Calculated properties

Within DFT-r2SCAN, Cu3AlO6 (copper aluminum oxide) (space group P2/m) is found to have a V/N of 9.7 Å3/atom.
Within DFT-r2SCAN, W5Si2 (space group P4/mbm) is found to have a V/N of 14.8 Å3/atom.
Pt2Se (platinum selenide) (space group Cmcm) was studied in r2SCAN+rVV10, where its V/N equals 18.8 Å3/atom.
Within r2SCAN+rVV10, As2S5 (space group Fdd2) is found to have a V/N of 27.5 Å3/atom.
Ba3Fe2Sc2Si2O5 (space group I4/mmm) was studied in DFT-r2SCAN, where its V/N equals 17.5 Å3/atom.
Within r2SCAN+rVV10, Cu2Ge2MoTe5 (space group P-1) is found to have a V/N of 25.7 Å3/atom.
MgGa2GeO6 (space group R-3m) was studied in DFT-r2SCAN, where its V/N equals 10.6 Å3/atom.
Within DFT-r2SCAN, Ta9B19N25 (space group P3) is found to have a V/N of 7.8 Å3/atom.